Simulation summary

| Crystal | Space group | Case | Theory | Remark | Result |
|---|---|---|---|---|---|
| amorphous-phase TiSi2O6 | - | one CH4 molecule, guest in the most stable position of one cell, its centre 3.01 Å from the nearest atom of the empty glass, nearest guest–host pair H–O at 2.42 Å | PBE0-D3(BJ) on r²SCAN+rVV10 geometries | not checked against measurements; a learned potential made the glass | gas insertion energy E_ins (w.r.t. the free gas, negative for binding) -0.33 eV |
| zinc-blende Si0.5Ge0.5 | #216 | Ga-vacancy pair (Ga_Si–V_Si), an ordered alloy, charge 0, spin 1/2, about C1 symmetry, nucleus: Ge with 3 Si at 2.40 to 2.41 Å, with the most spin | r²SCAN on HSE06 geometries | - | Voronoi spin population of the atom 0.380 electrons |